Crystal; Case; Theory; Remark; Result
oxidative attack of aqueous HO2⁻ on the Ge–Si bond of the Ge(SiH3)(OH)2–SiH3 cluster model of SiGe; no further explicit waters, etchant at 1 mol/L, multistep oxidation; DLPNO-CCSD(T)/CBS//B3LYP-D4 plus ωB97M-V/SMD solvation; "this method missed its lab check; with so few waters the separated reactants lie too high, so the etchant seems too reactive"; "Gibbs energy of the reactant complex relative to the separated reactants (25 °C) -7.7 kJ/mol; Gibbs energy of the first transition state relative to the separated reactants (Si-O forms, 25 °C) 5.4 kJ/mol; Gibbs energy of the first intermediate relative to the separated reactants (with the bond whole, 25 °C) -40.0 kJ/mol; Gibbs energy of the second intermediate relative to the separated reactants (with the bond broken and nothing in its place, 25 °C) -46.5 kJ/mol; Gibbs energy of the third transition state relative to the separated reactants (Ge-O forms and O-O breaks, 25 °C) -15.0 kJ/mol; Gibbs energy of the product complex relative to the separated reactants (25 °C) -482.0 kJ/mol"
OH⁻-mediated Si–N bond scission in the SiCN model cluster Si(NH2)3-N(CH3)2 in water; 3 further explicit waters, etchant at 1 mol/L, associative path; r2SCAN-D4/SMD//B3LYP-D4; this method missed its lab check; "Gibbs energy of the reactant complex relative to the separated reactants (25 °C) 28.1 kJ/mol; Gibbs energy of the first transition state relative to the separated reactants (Si-O forms and H transfer, 25 °C) 58.9 kJ/mol; Gibbs energy of the first intermediate relative to the separated reactants (adduct, 25 °C) 40.7 kJ/mol; Gibbs energy of the second intermediate relative to the separated reactants (adduct, 25 °C) 10.8 kJ/mol; Gibbs energy of the third transition state relative to the separated reactants (Si-N breaks, 25 °C) 15.3 kJ/mol; Gibbs energy of the product complex relative to the separated reactants (25 °C) -50.6 kJ/mol"